Calculations on ZrZnN₂ in P2₁/c, No. 14 with PBE yield a heat of formation of -0.84 eV per atom. Calculations on Bi₃Tm₂Tl₅Te₁₀ in P2/m, No. 10 with r2SCAN+rVV10 yield a heat of formation of -0.65 eV per atom. Calculations on HfMoO4(TeO3) in P-1 with r2SCAN+D4 yield a heat of formation of -2.31 eV per atom. Calculations on HgK₂Se₂ in Ibam, No. 72 with r2SCAN yield a heat of formation of -0.99 eV per atom. Calculations on MgF2 in P-4m2 with PBE yield a heat of formation of -3.37 eV per atom. When MgF2 (P42/mnm) is measured, the formation enthalpy is -264 kcal/mol (298 K). Calculations on Pt₂ScNa in Fm3̄m, No. 225 with r2SCAN yield a heat of formation of -0.75 eV per atom. With r2SCAN, we obtain for Li2WO4 in C2/c a heat of formation of -2.38 eV per atom. In experiments on Li2WO4 (R-3), the formation enthalpy is -1603 kJ/mol. Calculations on NbIrSr₂O₆ in C2/m, No. 12 with r2SCAN yield a heat of formation of -2.62 eV per atom.